First-principles data

Al(MeCp)I2 adsorbed on Al/Sc-terminated Al3Sc(111); RPBE//rev-vdW-DF2 (remark: the same calculation in rev-vdW-DF2 missed its lab check); E_ads (negative if bound) -0.81 eV; formation energy referenced to solid Al and gas-phase CH4, HI and H2 4.46 eV
C1 Mo1 (space group P-6m2), γ-line for a rigid shift of 1/3[11-20] on the (0001) plane; r2SCAN (remark: not checked against measurements); unstable stacking-fault energy, also relaxed sideways 2231 mJ/m²; position of the unstable stacking fault as a fraction of the slip vector (normal and lateral relaxation) 0.3
product complex (PC) for the ligand exchange IrCl3(g) + Si2H6(g) → IrHCl2(g) + SiH3SiH2Cl(g), triplet; r2SCAN-D4//ωB97X-D3(BJ) (remark: not checked against measurements; strong spin-orbit coupling is left out); relative enthalpy at 298 K (vs. separated reactants) -137.9 kJ/mol
OH-terminated amorphous SiO2 (4.1 OH nm⁻²), RuO4 adsorbed on a full inhibitor layer of benzotriazole (bound by benzotriazole + OH* → C6H4N3* + H2O; 2.1 per nm²), less one molecule per cell,, 1.45 nm² cell; transition-state theory on HSE06-D3(BJ)//r2SCAN+rVV10 (remark: not checked against measurements; one patch of a glass that a learned potential made; the reference layer relaxed to a lower form; the slab has a lower form; with estimated vibrations); Arrhenius activation energy of molecular desorption at 250 °C 0.42 eV; base-10 logarithm of the rate constant for desorption of the intact molecule in s⁻¹ at 150 °C 10.3; base-10 logarithm of the rate constant for desorption of the intact molecule in s⁻¹ at 250 °C 11.3; base-10 logarithm of the rate constant for desorption of the intact molecule in s⁻¹ at 350 °C 12.0
near-interface N dangling bond with two Si back bonds for Si3N4 on polar-oriented Al0.25Ga0.75N, 5.2 Å into the amorphous Si3N4 from interface 1, the metal face, (0001), of Al0.25Ga0.75N against Si3N4, total charge 0, reaction: N• + H2 → N-H + H; LC-ωPBE + transition-state theory with a kT/h prefactor (remark: one path at one site in one model; not checked against measurements); lg(k_f/s⁻¹), ZPE-corrected, at 125 °C 5.1; lg(k_f/s⁻¹), ZPE-corrected, at 400 °C 8.5; log10 of the reverse-reaction rate per second with zero-point vibrational energy correction, 125 °C 1.1; log10 of the reverse-reaction rate per second with zero-point vibrational energy correction, 400 °C 6.1
monoclinic HfO2, vacant oxygen site paired with substitutional indium on the hafnium site, charge +1, on the O site with 3 Hf at 2.04 to 2.14 Å; r2SCAN (remark: such values missed their lab check); initial-state O 1s core-level binding energy shift relative to the pristine crystal for an atom 3.1 Å from the defect center (2nd highest value among 3 inequivalent site types at that distance) 0.24 eV; initial-state ΔE_B(O 1s), defective minus perfect crystal, for a single atom 3.1 Å from the defect centre (highest signed value of 3 site types there) 0.41 eV; initial-state O 1s core-level binding-energy shift relative to the perfect crystal (single atom 3.2 Å from the defect center, lower value of the 2 inequivalent sites at that distance) -0.08 eV; initial-state ΔE_B(O 1s) w.r.t. perfect crystal (one atom at r = 3.2 Å from defect center, higher-valued of 2 site types at this r) 0.76 eV; O 1s XPS binding energy shift from the pristine host (initial-state approximation, one atom 3.3 Å away from the defect center) 0.23 eV; O 1s XPS binding energy shift from the pristine host (initial-state approximation, one atom 4.1 Å away from the defect center) 0.18 eV
C-doped monoclinic HfO2 (P21/c) with 6.25% of cation sites substituted, stress-free, one quasi-random Hf30C2O64 cell; r2SCAN+rVV10 (remark: not checked against measurements); B_VRH 209 GPa; polycrystalline shear modulus in the Hill approximation 96 GPa
4H-SiC (space group P63mc), Si on C's site next to Ti on Si's site, 4H polytype, charge -1, Cs but nearly C3v symmetry, atom: the defect's Si, with 3 Si and 1 Ti as neighbours; r2SCAN; Einstein wavenumber ν̃_E in the stiffest direction with the remaining atoms held fixed 476 1/cm; single-atom vibrational frequency along the axis of intermediate stiffness with all other atoms frozen 473 1/cm; lowest principal Einstein frequency of the atom with the rest of the lattice held fixed 473 1/cm
a 3-atom W cluster on bare α-Al2O3(0001), lowest flat-lying form; r2SCAN+rVV10 (remark: the flat form isn't level); minimum intra-cluster W-W bond length 2.27 Å; nearest-neighbour distance to surface O 2.19 Å; Bader charge transfer from the cluster to the support (positive when the cluster loses electrons) 0.37 e; sum of the Hirshfeld spin moments of the cluster atoms 0.0 μB; binding energy of the cluster to the surface, relative to the free cluster in the same frozen geometry (positive if bound) 5.69 eV
wz-Al0.67Sc0.33N with a cation-site La concentration of 16.7%, (0001) film at +1% biaxial strain, one quasi-random Al24Sc16La8N48 cell; r2SCAN (remark: not checked against measurements); stiffened longitudinal acoustic velocity along c 7.33 km s⁻¹
polar orthorhombic (Pca21) ZrO2 with Ga on 3.12% of the cation sites and Nb on 3.12% of the cation sites, stress-free, one quasi-random Zr30GaNbO64 cell, uniform polarization reversal with oxygen crossing the cation planes, through Pbcm; LDA (remark: the same calculation in r2SCAN+rVV10 missed its lab check; real films switch at far lower fields); forward intrinsic coercive field (maximum-slope estimate from the switching path) 13.0 MV/cm; theoretical intrinsic coercivity from the steepest slope of the polarization-reversal path, backward 12.7 MV/cm
La-doped tetragonal (P42/nmc) ZrO2 with La on 12.5% of cation sites and compensating vacancies on 3.12% of O sites, clamped to the polar phase's (111) plane at 0% biaxial strain, in its own lowest orientation, one quasi-random Zr28La4O62 cell; LDA (remark: the same calculation in r2SCAN+rVV10 missed its lab check); orientationally averaged static dielectric constant, clamped cell 36.1; static relative permittivity perpendicular to the film plane, strain held fixed, 4-fold axis inclined about 55° to the normal 31.7; smallest principal component of the clamped static dielectric tensor 26.3; intermediate principal clamped static permittivity ε^S 33.6; largest principal low-frequency dielectric constant, clamped (fixed strain) 48.4
gas-phase dissociative ionization e⁻ + Al(MeCp)Me → AlMe⁺ + MeCp + 2 e⁻; ωB97M-V//ωB97X-D3(BJ) (remark: not checked against measurements); 0 K thermochemical limit for the reaction 9.58 eV
aqueous conversion of [Mn(NH3)4(H2O)2]²⁺ (octahedral, sextet) to [Mn(NH3)4(H2O)]²⁺ (trigonal bipyramidal, sextet), balanced by liquid water; PBE0-D3(BJ)/SMD//B3LYP-D4 with no outer waters (remark: not checked against measurements); ΔG° at 25 °C -0.5 kJ/mol
amorphous In-Ga oxide (In:Ga = 1:1), O atom (neighbours Ga at 1.86 Å (which has 5 O), In at 2.10 Å (5 O), In at 2.17 Å (6 O), Ga at 2.31 Å (5 O)), defect-free, quenched sample 2, 1 eV broadening, energy scale calibrated to ZnO's measured peak; r2SCAN with half a core hole (remark: such values missed their lab check; a learned potential made the glass); oxygen K-edge XAS onset (0.25 Mb cross-section threshold) 531.74 eV; center of gravity of the O K-edge absorption from 528 to 548 eV 538.83 eV; oxygen K-edge absorption peak energy (1st of 3 peaks) 533.5 eV; position of the 2nd of 3 oxygen K-edge absorption peaks 535.3 eV; hν at O K-edge XAS peak 3 of 3 539.0 eV
amorphous oxide with a metal composition of In:Ga:Zn = 4:1:1, O atom (of a hydroxyl; neighbours In at 2.12 Å (which has 6 O), Zn at 2.13 Å (5 O), In at 2.31 Å (6 O); H at 0.973 Å; 0.97 Å from the defect) at interstitial H (charge -1; as a hydroxyl; nearest metals In at 2.5 Å, Zn at 2.6 Å, In at 2.7 Å, In at 2.7 Å and In at 3.0 Å); r2SCAN (remark: such values missed their lab check; a learned potential made the glass; it may ionize in a larger cell; metals trap two of the electrons, and in HSE06 such forms are almost never as stable as charge +1); ¹⁷O quadrupole coupling constant (C_Q) -5.86 MHz; η (EFG) 0.30